Relaxed structures from a DFT study of the reaction Ti* + ZrCl4(g) → [1 Zr in Ti's place]* + TiCl4(g) at a top Ti atom (originally bonded to 5 O) on bare anatase TiO2(101)

They can include metastable forms and reference structures, such as a clean host or a free molecule. Learned potentials proposed many of the starting structures, and made any amorphous part.

A slab (O128Ti63Zr), relaxed in r2SCAN+rVV10 with the first 48 atoms held:
192
Lattice="12.7285 0 0 -3.7716 12.1569 0 0 0 32.5" pbc="T T F"
O 11.499 0.903 6
O 6.255 2.423 6
O 1.01 3.942 6
O 8.494 5.462 6
O 3.249 6.982 6
O -1.995 8.501 6
O 5.488 10.021 6
O 0.244 11.54 6
O 8.688 0.63 6.66
O 3.443 2.15 6.66
O 10.927 3.67 6.66
O 5.682 5.189 6.66
O 0.438 6.709 6.66
O 7.922 8.229 6.66
O 2.677 9.748 6.66
O -2.568 11.268 6.66
Ti 2.732 0.33 6.878
Ti 10.216 1.849 6.878
Ti 4.971 3.369 6.878
Ti -0.273 4.889 6.878
Ti 7.211 6.408 6.878
Ti 1.966 7.928 6.878
Ti 9.45 9.448 6.878
Ti 4.205 10.967 6.878
Ti 12.449 0.203 7.408
O 1.151 1.494 7.402
Ti 7.205 1.722 7.408
O 8.635 3.014 7.402
Ti 1.96 3.242 7.408
O 3.39 4.533 7.402
Ti 9.444 4.762 7.408
O -1.854 6.053 7.402
Ti 4.199 6.281 7.408
O 5.63 7.573 7.402
Ti -1.045 7.801 7.408
O 0.385 9.092 7.402
Ti 6.439 9.32 7.408
O 7.869 10.612 7.402
Ti 1.194 10.84 7.408
O 2.624 12.132 7.402
O 10.98 1.286 8.378
O 5.735 2.806 8.378
O 0.491 4.326 8.378
O 7.974 5.845 8.378
O 2.73 7.365 8.378
O -2.515 8.884 8.378
O 4.969 10.404 8.378
O -0.276 11.924 8.378
O 2.304 2.99 9.447
O 9.789 4.508 9.45
O -3.707 12.107 9.447
O 7.549 1.469 9.45
O 4.543 6.029 9.452
O -0.7 7.548 9.45
O 6.782 9.068 9.452
O 1.541 10.585 9.451
Ti 11.384 0.987 10.321
Ti 6.142 2.508 10.323
Ti 0.896 4.028 10.321
Ti 8.38 5.546 10.324
Ti 3.136 7.067 10.324
Ti -2.109 8.583 10.323
Ti 5.373 10.104 10.325
Ti 0.135 11.621 10.318
O 4.701 1.225 10.379
O -0.546 2.745 10.38
O 6.939 4.264 10.381
O 1.694 5.784 10.38
O 9.177 7.303 10.382
O 3.932 8.823 10.381
O -1.311 10.341 10.379
O 6.172 11.861 10.38
O 2.374 0.593 10.925
O 9.858 2.112 10.932
O 4.615 3.633 10.928
O -0.631 5.152 10.932
O 6.853 6.671 10.929
O 1.608 8.191 10.934
O 9.091 9.709 10.929
O 3.848 11.23 10.934
Ti 8.43 0.821 10.989
Ti 3.186 2.338 10.982
Ti 10.669 3.86 10.986
Ti 5.423 5.38 10.989
Ti 0.18 6.9 10.989
Ti 7.662 8.42 10.988
Ti 2.421 9.938 11.001
Ti -2.824 11.457 10.981
O 12.239 0.354 11.842
O 7.001 1.878 11.846
O 1.754 3.399 11.842
O 9.237 4.915 11.847
O -1.253 7.95 11.846
O 0.986 10.994 11.842
O 3.994 6.44 11.85
O 6.226 9.471 11.85
O 3.53 2.091 12.946
O -2.485 11.202 12.946
O 8.774 0.564 12.958
O 11.014 3.606 12.955
O 5.769 5.133 12.957
O 0.527 6.647 12.958
O 8.001 8.163 12.957
O 2.763 9.685 12.969
Ti 12.58 0.104 13.806
Ti 7.341 1.623 13.813
Ti 2.093 3.147 13.806
Ti 9.58 4.662 13.814
Ti 4.335 6.19 13.818
Ti -0.91 7.701 13.813
Ti 6.567 9.218 13.818
Ti 1.33 10.74 13.807
O 5.91 0.337 13.863
O 0.661 1.855 13.854
O 8.152 3.371 13.87
O 2.908 4.894 13.873
O 10.39 6.408 13.87
O 5.139 7.934 13.895
O -0.105 9.449 13.863
O 7.382 10.966 13.873
O 11.071 1.217 14.428
O 5.825 2.742 14.414
O 0.584 4.259 14.428
O 8.069 5.776 14.428
O 2.821 7.301 14.437
O -2.427 8.817 14.414
O 5.057 10.336 14.437
O -0.19 11.86 14.418
Ti 4.382 1.457 14.464
Ti -0.859 2.975 14.474
Ti 6.622 4.497 14.474
Ti 1.38 6.017 14.483
Ti 8.862 7.536 14.475
Ti 3.607 9.063 14.529
Ti -1.626 10.577 14.464
Ti 5.856 12.092 14.483
O 2.965 2.483 15.337
O 2.179 10.115 15.346
O -3.027 11.626 15.337
O 8.226 0.977 15.353
O 10.464 4.011 15.352
O 5.223 5.537 15.356
O -0.03 7.047 15.353
O 7.454 8.564 15.356
O 4.796 1.176 16.416
O -0.447 2.672 16.424
O 7.034 4.177 16.424
O 1.8 5.72 16.433
O 9.289 7.238 16.424
O -1.236 10.264 16.416
O 6.264 11.779 16.433
O 3.962 8.802 16.477
O 4.126 3.972 17.341
O 8.623 10.076 17.341
Ti 8.565 0.713 17.394
O 1.889 0.951 17.382
Ti 3.322 2.235 17.373
O 9.383 2.463 17.392
Ti 10.81 3.756 17.388
Ti 5.572 5.24 17.392
O -1.106 5.502 17.392
Ti 0.322 6.802 17.393
O 6.409 6.999 17.404
Ti 7.841 8.319 17.392
O 1.091 8.556 17.382
Ti 2.494 9.883 17.41
Ti -2.685 11.359 17.372
O 3.346 11.616 17.382
Ti 5.552 0.617 17.92
Ti 0.313 2.112 17.925
Ti 7.81 3.621 17.92
Ti 2.536 5.12 17.937
Ti 10.051 6.661 17.92
Ti -0.479 9.708 17.92
Ti 7.056 11.253 17.936
O 9.331 4.845 18.148
Zr 4.781 8.198 18.12
O 1.015 10.972 18.118
O 12.338 0.293 18.16
O 7.095 1.817 18.159
O 1.842 3.323 18.16
O -1.167 7.879 18.159
O 4.089 6.258 18.277
O 6.429 9.434 18.277
O 9.516 0.021 18.805
O 4.268 1.563 18.795
O 11.758 3.057 18.801
O 6.513 4.551 18.804
O 1.266 6.099 18.805
O 8.777 7.624 18.804
O -1.762 10.654 18.795
O 3.315 9.278 18.899
